r²SCAN gives CaLa₃VO₈ (space group Cmcm) an EFG Vzz (Ca) of -1.32 ×10²¹ V/m², a calcium electric field gradient (EFG) asymmetry parameter of 0.25, a magnitude of e²qQ/h at the Ca site of 1.30 MHz, a highest Ca NQR frequency of 0.277 MHz, an EFG Vzz (V) of 2.84 ×10²¹ V/m² and a vanadium electric field gradient (EFG) asymmetry parameter of 0.39.

r2SCAN+U+rVV10 gives Cs₂CuCdCl₆ (space group I4/mmm) a Cu–Cl nearest-neighbor distance of 2.31 Å, a Cd–Cl nearest-neighbor distance of 2.46 Å and a Cs–Cl nearest-neighbor distance of 3.56 Å.

r²SCAN gives UNiC₂ (space group P4/nmm) a total magnetic moment per atom of 0.5 μ_B/atom.

r²SCAN gives Ti4RhAu (space group P4/mmm) a K0 of 157 GPa.